Simulation summary

With r2SCAN, we obtain for tetragonal Ac1 Ga1 O4 Sr1 (I4mm) (same cell size and shape as SrAcAlO$_4$) (remark: without LO-TO splitting) a highest optical phonon frequency at Γ of 681 cm^-1.